We ran HSE06 on r²SCAN geometries on a Zn atom (bonded to 5 O; 2.50 Å from the defect) at an O vacancy (charge +2; the missing O was bonded to 2 In and 2 Zn; nearest metals In at 2.0 Å, Zn at 2.5 Å, In at 2.6 Å, Zn at 3.1 Å and Zn at 3.3 Å) in amorphous InGaZnO4 of low density (5.53 g/cm³) (remark: such values missed their lab check; a learned potential made the glass; includes a lasting rearrangement of the glass) and found that its nuclear quadrupole coupling constant C_Q of ⁶⁷Zn is -17.3 MHz.